Q: What does HSE06 give for Er substituting for Hf (Er_Hf) in m-HfO2 (remark: the host's gap may be too narrow; not checked against measurements; 4f levels left out)?
A: The transition level above valence band (+1/-1) is 0.81 eV and the transition level below conduction band (+1/-1) is 4.91 eV.

Task: estimate the r²SCAN result for an O atom (bonded to 3 In and 1 Ga; 3.51 Å from the defect) at interstitial H (charge -1; as a hydroxyl; nearest metals Ga at 2.3 Å, In at 2.6 Å, In at 2.8 Å, Ga at 3.0 Å and In at 3.3 Å) in amorphous In-Ga-O with In:Ga = 3:1 (remark: not checked against measurements; a learned potential made the glass; the structure isn't a minimum in HSE06; it may ionize in a larger cell; metals trap two of the electrons, and in HSE06 such forms are almost never as stable as charge +1; includes a lasting rearrangement of the glass; without the cell's charged background, about 0.2 eV higher per unit of positive charge; with the core hole its sign may differ).
Answer: initial-state O 1s binding-energy shift (relative to its element's mean in the defect-free film) 0.35 eV and initial-state O 1s binding-energy shift (relative to the same atom without the defect) -0.01 eV

Task: estimate the HSE06+D3(BJ) result for a Se vacancy with added O near the interface of amorphous Al2O3 on monolayer WSe2 (d = 1.6 Å from interface 1 into ML WSe2) (remark: one site in one model; includes a wider rearrangement of the stack; not checked against measurements).
Answer: binding energy (positive if bound) relative to a free O atom (charge 0 before and after) 7.25 eV, binding energy (positive if bound) relative to a free O atom (charge -1 before and after) 6.61 eV, binding energy (positive if bound) relative to a free O atom (Fermi level at the VBM of monolayer WSe2) 7.25 eV and binding energy (positive if bound) relative to a free O atom (Fermi level at mid-gap of monolayer WSe2) 7.25 eV

Task: estimate the RPBE ΔSCF on r2SCAN+rVV10 geometries result for an N atom (bonded to 2 C and Zr, and to Ru of the surface) of intact adsorbed ZrCp(NMe2)3 on Ru(0001) surface with a 1/4 ML p(2×2) oxygen adlayer in hcp hollow sites (surface coverage 0.99 nm⁻²) (remark: not checked against measurements).
Answer: core-level N 1s binding-energy shift (relative to N bonded to 2 C and Zr in gaseous ZrCp(NMe2)3, a mean over 3 such atoms, after adding the adsorbate-free surface's work function) 0.28 eV

Task: estimate the PBE0-D3(BJ)//ωB97X-D3(BJ) result for the gas-phase dissociative ionization e⁻ + LaCl2(OEt) → LaCl2 + OEt⁺ (rearranged) + 2 e⁻ (remark: not checked against measurements).
Answer: thermochemical threshold energy at 0 K 11.16 eV

Q: What does r2SCAN+rVV10 on rescaled PBEsol geometries give for the (0 1 -1 11)-oriented surface of Ti in #194 (stepped surface with (0001) terraces, unreconstructed) (remark: not checked against measurements; run without spin, though a magnetic state lies lower)?
A: The work function is 4.25 eV.

Q: What does r²SCAN give for an In atom (with a share of the trapped electrons; neighbours O at 2.04, 2.10 and 2.16 Å; nearest metal In at 2.77 Å; 2.69 Å from the defect) at interstitial H (charge -1; as a hydroxyl; nearest metals Zn at 2.5 Å, Zn at 2.5 Å, In at 2.7 Å, Zn at 2.7 Å and Zn at 2.8 Å) in amorphous In-Ga-Zn oxide (In:Ga:Zn = 1:1:4) (remark: not checked against measurements; a learned potential made the glass; metals trap two of the electrons, and in HSE06 such forms are almost never as stable as charge +1; includes a lasting rearrangement of the glass; without the cell's charged background, about 0.2 eV higher per unit of positive charge; with the core hole its sign may differ)?
A: The initial-state In 1s binding-energy shift (relative to its element's mean in the defect-free film) is 0.21 eV and the initial-state In 1s binding-energy shift (relative to the same atom without the defect) is 0.07 eV.

Task: estimate the harmonic transition-state theory on RPBE//rev-vdW-DF2 result for C2H5* → C2H4* + H* on the Al-terminated NiAl(100) surface.
Answer: log10 of the forward rate constant in s⁻¹ (200 °C) 1.1, log10 of the forward rate constant in s⁻¹ (300 °C) 3.0, log10 of the forward rate constant in s⁻¹ (400 °C) 4.3 and log10 of the backward rate constant in s⁻¹ (300 °C, per site at unit coverages) 0.3

Task: estimate the PBEsol (partly with r2SCAN force constants) + T-matrix and Boltzmann transport result for Cu substituting for C (Cu_C) in 3C-SiC (q = +2, S = 1/2, n_def = 1 × 10²⁰ cm⁻³, no scattering by free electrons or holes) (remark: the same calculation in r2SCAN missed its lab check on dopants that give free carriers; the defect's scattering is probably a little low; leaves out scattering by the defect's spin or reorientation; rough, as its electronic state depends on the k-points; sensitive to a small gap between the defect's levels).
Answer: mean phonon-defect scattering rate from the force-constant change alone (2 THz) 2.8 ns⁻¹, mean phonon-defect scattering rate from the force-constant change alone (3 THz) 54 ns⁻¹, mean phonon-defect scattering rate from the force-constant change alone (4 THz) 330 ns⁻¹, mean phonon-defect scattering rate from the force-constant change alone (6 THz) 170 ns⁻¹, mean phonon-defect scattering rate from the force-constant change alone (8 THz) 150 ns⁻¹ and mean phonon-defect scattering rate from the force-constant change alone (12 THz) 140 ns⁻¹

Q: What does RPBE on r2SCAN geometries give for Ir in solid solution in V2N in #162 (Δμi ≤ 0 and vacancy E_f ≥ 0 as the only bounds on the rich limits, no limits from other compounds) (remark: the same calculation in r2SCAN missed its lab check)?
A: The equilibrium activation energy of diffusion by V vacancies, from its most stable site (V-rich) is 4.55 eV and the equilibrium activation energy of diffusion by V vacancies, from its most stable site (N-rich) is 3.27 eV.

Q: What does binary-encounter-Bethe (BEB) theory on G0W0 levels//ωB97X-D3(BJ) give for gaseous SiCl3(NSi2H6) (name: trichloro(disilylamino)silane) (remark: not checked against measurements)?
A: The total electron-impact ionization cross section at 12 eV is 0.165 Å², the total electron-impact ionization cross section at 15 eV is 2.69 Å², the total electron-impact ionization cross section at 20 eV is 8.46 Å², the total electron-impact ionization cross section at 30 eV is 16.3 Å², the total electron-impact ionization cross section at 50 eV is 22.1 Å² and the total electron-impact ionization cross section at 70 eV is 22.9 Å².

Q: What does r2SCAN+rVV10 give for the etch step (*N)3SiF + HCl(g) → (*N)2SiClF + *NH (HCl breaking the Si-N back bond) on amorphous Si3N4 with 4.3 NH2 and 4.3 NH per nm² (at the Si that starts bonded to F at 1.61, N at 1.74, N at 1.74 and N at 1.75 Å, whose 1.74 Å bond breaks, 1.16 nm² cell) (remark: its edge-sharing tetrahedra may be unusually reactive; one patch of a glass that a learned potential made; one site of one small amorphous model; the surface is metastable, as it has a lower form)?
A: The zero-point correction to the reaction energy (from the separated reactants to the product) is 0.15 eV.

Q: What does r²SCAN give for Zr migration by the vacancy mechanism in Ta2AlC in P63/mmc (starting from Zr on Al's site and a vacancy of Al, whose lowest pair has Zr moved to Ta's site) (remark: not checked against measurements; activation energies built on it missed their lab check)?
A: The migration barrier (within the (001) plane) is 1.41 eV and the top of the highest hop in which the guest moves (above the lowest guest-vacancy pair) is 1.41 eV.

Task: estimate the PBE0-D3(BJ)/SMD//B3LYP-D4 result for the aqueous cleavage of the Si-O bond of Si(CF3)(OH)2-OSiH3 (a cluster model of a low-k film or a silane's monolayer) by F⁻ (3 further explicit waters, etchant at 1 mol/L, associative path) (remark: this method missed its lab check).
Answer: Gibbs energy of the reactant complex relative to the separated reactants (25 °C) 0.3 kJ/mol, Gibbs energy of the first transition state relative to the separated reactants (Si-F forms, 25 °C) 23.2 kJ/mol, Gibbs energy of the intermediate relative to the separated reactants (adduct, 25 °C) -13.3 kJ/mol, Gibbs energy of the second transition state relative to the separated reactants (Si-O breaks, 25 °C) 56.0 kJ/mol and Gibbs energy of the product complex relative to the separated reactants (25 °C) -0.5 kJ/mol

Q: What does r²SCAN give for an O atom (bonded to 5 Zn; to 4 Zn without the defect; 3.37 Å from the defect) at interstitial H (charge -1; as a hydroxyl; nearest metals Zn at 2.0 Å, Zn at 2.3 Å, Zn at 2.5 Å, Zn at 2.5 Å and Zn at 2.8 Å) in amorphous In-Zn oxide (In:Zn = 1:5) (remark: such values missed their lab check; a learned potential made the glass; it may ionize in a larger cell; metals trap two of the electrons, and in HSE06 such forms are almost never as stable as charge +1)?
A: The quadrupole coupling C_Q of ¹⁷O is -2.12 MHz and the field-gradient asymmetry η is 0.24.

Task: estimate the HSE06 result for Ta substituting for Ga (Ta_Ga) in cubic GaP (most stable geometry for each charge state) (remark: the spin is unsure; not checked against measurements).
Answer: lowest principal value of the elastic dipole (positive if it expands the crystal) (charge -1, Fermi level at the valence band top) 2.4 eV, middle principal value of the elastic dipole (positive if it expands the crystal) (charge -1, Fermi level at the valence band top) 2.4 eV and highest principal value of the elastic dipole (positive if it expands the crystal) (charge -1, Fermi level at the valence band top) 4.8 eV

Q: What does optB88-vdW on rev-vdW-DF2 geometries give for an ordered monolayer of the carboxylic acid C5H10O2 (R-COOH → RCOO* + H*, R = butyl, H* on a surface anion) on uncovered (10-10) surface of hexagonal wurtzite-type ZnO (remark: this kind of calculation missed its lab check)?
A: The packing density with the lowest energy per molecule (out of 2.98, 3.98 and 4.47) is 2.98 molecules/nm².

Q: What does r2SCAN+rVV10 with PBEsol's Born charges and ε∞ give for perovskite BaTiO3 where K substitutes for 4 Ba and Nb substitutes for 4 Ti, per 8 formula units (one SQS cell, fully relaxed to zero stress, Cc symmetry, pseudocubic axes with a ≤ b ≤ c, single domain at 0 K, constant strain) (remark: this method missed its lab check; the cell is polar, so this may be a frozen ferroelectric's response)?
A: The mean static permittivity is 168, the static permittivity along a is 81.4, the static permittivity along b is 211 and the static permittivity along c is 211.

Q: What does rev-vdW-DF2//r2SCAN+rVV10 give for the reaction SiHMe3 → SiMe3* + H* (dissociative adsorption) on pristine Ta(110) surface (in-plane supercell area 1.23 nm²) (remark: not checked against measurements)?
A: The reaction energy (from the separated reactants to the product) is -1.91 eV and the reaction energy (from the separated reactants to the product, at the best site found) is -2.03 eV.

Q: What does r²SCAN give for an In atom (bonded to 5 O; 3.58 Å from the defect) at interstitial H (charge +1; as a hydroxyl; nearest metals Zn at 2.4 Å, In at 2.6 Å, In at 2.7 Å, In at 3.0 Å and In at 3.1 Å) in amorphous In-Zn-O with In:Zn = 5:1 (remark: not checked against measurements; a learned potential made the glass; without the cell's charged background, about 0.2 eV higher per unit of positive charge; with the core hole its sign may differ)?
A: The initial-state In 1s binding-energy shift (relative to its element's mean in the defect-free film) is -0.09 eV and the initial-state In 1s binding-energy shift (relative to the same atom without the defect) is 0.23 eV.

Q: What does transition-state theory on HSE06-D3(BJ)//r2SCAN+rVV10 with a ωB97M-V cluster correction give for the reaction O-H* + SiH2Me2 → O-SiHMe2* + H2 (first ligand exchange) on α-cristobalite SiO2(101) slab with 4.9 single Si–OH groups per square nanometer of surface (A_cell = 1.63 nm²) (remark: r2SCAN+rVV10 missed its lab check on barriers)?
A: The log10 of the rate constant of crossing the barrier in s⁻¹ (from the adsorbed state, 300 °C) is -2.5 and the log10 of the rate constant of crossing the barrier in s⁻¹ (from the adsorbed state, 400 °C) is -0.3.

Q: What does r²SCAN give for Te on P's site at the In core of the 30° Shockley partial in InP in F-43m (Burgers vector 1/6⟨112⟩, line along ⟨110⟩, glide plane (111), core structure: glide set, with its core atoms paired along the line, one defect per 16.7 Å of line) (remark: this method missed its lab check in Si; includes the potential of a charged line, which depends on the cell)?
A: The binding energy to the dislocation (positive if they attract, charge +1) is 0.38 eV.

Task: estimate the r2SCAN on r2SCAN+rVV10 geometries result for an N atom (in C2H6N; bonded to 2 C, and to 2 Ir of the surface) of the adsorbed product of the step Ti(NMe2)3* → Ti(NMe2)2* + NMe2* (earlier: Ti(NMe2)4 dissociates at its bond to NMe2) on bare Ir(111) surface (surface coverage 0.98 nm⁻²) (remark: the product may have lower forms).
Answer: Bader charge of N (ground state) -1.00 e, Bader charge of N (with the core hole, counting its charge) -1.10 e and adsorbate's gain of Bader electrons with the core hole (which overstates the charge transfer) 0.79

Task: estimate the ωB97M-V with measured sublimation enthalpies result for the reaction 2 Cu(P(CH3)3)(acac)(g) → Cu(s) + Cu(acac)2(g) + 2 P(CH3)3(g) (acac: acetylacetonate) (remark: this method missed its lab check).
Answer: reaction enthalpy at 298 K 0.35 eV

Task: estimate the GGA-PBEsol result for the band of the antisymmetric Si-C stretch of C bonded to four Si (mixed with the rock of SiH2 bonded to C and Cl; the higher in wavenumber of 2 such; one mode per cell) at the reacting site after the step SiH2Cl2(g) → SiH2Cl* + Cl* (at the two atoms of one dimer (bare Si and bare C)) on Si(001)-2×1 with all other surface sites capped by H (2.4 nm² per periodic cell) (remark: not checked against measurements; the product may have lower forms).
Answer: infrared intensity (per cell, field normal to the surface) 0.1 km/mol

Task: estimate the HSE06 result for C on Si's site with added H near the interface of SiO2 on the polar faces of 4H-SiC (1.4 Å into the 4H-SiC from interface 2, the C face, (000-1), of 4H-SiC against SiO2) (remark: one site in one model; includes a wider rearrangement of the stack; its depth differs with its charge; this method missed its lab check).
Answer: transition level above valence band of 4H-SiC (+3/+1) 0.34 eV

Q: What does RPBE ΔSCF on r2SCAN+rVV10 geometries give for a surface Co atom (bonded to 7 Si, and to Zr of the adsorbate; 0.6 Å below the adsorbate-free surface's top heavy atom; one of 3 alike) beside intact adsorbed ZrCp(NMe2)3 on adsorbate-free (111) surface of CoSi2 with Si/Co/Si as its top three atomic layers (surface coverage 0.91 nm⁻²) (remark: its lab check passed, but had no case like this; partly dissociated, with a bond stretched by over 18%)?
A: The core-level Co 2p3/2 binding-energy shift (relative to the substrate's own line) is -0.17 eV.

Task: estimate the CCSD(T)//ωB97X-D3(BJ) result for the gas-phase dissociative electron attachment e⁻ + TaCl3(OMe) → TaCl2(OMe)⁻ + Cl (remark: not checked against measurements).
Answer: thermochemical threshold energy at 0 K 3.33 eV

Q: What does r²SCAN give for single-layer SnS-type SiGeS2 with upper Si/S and lower Ge/S atoms (in a form with the cell's two metals shifted opposite ways, on the polar form's lattice) (remark: not checked against measurements; the gap closes away from the polar form, so it's sensitive to the k-mesh)?
A: The energy relative to the polar form is 316.45 meV per 4-atom cell.

Task: estimate the r²SCAN result for a Ga atom (neighbours O at 1.83, 1.83 and 1.84 Å; H at 1.57 Å; nearest metal Ga at 2.96 Å; 1.57 Å from the defect) at interstitial H (charge -1; as H on metal; nearest metals Ga at 1.6 Å, Zn at 1.8 Å, Ga at 2.9 Å, Ga at 3.2 Å and In at 3.4 Å) in amorphous In-Ga-Zn-O (In:Ga:Zn = 3:2:1) (remark: not checked against measurements; a learned potential made the glass; usually not the lowest form at this charge; without the cell's charged background, about 0.2 eV higher per unit of positive charge; with the core hole its sign may differ).
Answer: initial-state Ga 1s binding-energy shift (relative to its element's mean in the defect-free film) -0.06 eV and initial-state Ga 1s binding-energy shift (relative to the same atom without the defect) -0.02 eV

Task: estimate the HSE06 result for In substituting for Al (In_Al) in alpha-Al2O3 in #167 (most stable geometry for each charge state) (remark: the supercell may bias an open shell's anisotropy; not checked against measurements).
Answer: lowest principal value of the elastic dipole (positive if it expands the crystal) (charge +1, Fermi level at the valence band top) 15.0 eV, middle principal value of the elastic dipole (positive if it expands the crystal) (charge +1, Fermi level at the valence band top) 17.5 eV and highest principal value of the elastic dipole (positive if it expands the crystal) (charge +1, Fermi level at the valence band top) 21.5 eV

Q: What does BEEF-vdW on rev-vdW-DF2 geometries give for an ordered monolayer of the thiol C6H6S (R-SH → RS* + H*, R = phenyl, H* on a surface anion) on bare hexagonal La2O3(0001) (4.99 molecules per nm², 2 per cell) (remark: this kind of calculation missed its lab check; such changes were mostly too negative; includes a rearrangement of the surface)?
A: The change in work function on coating (the step in the vacuum level, with no band bending) is 0.20 eV.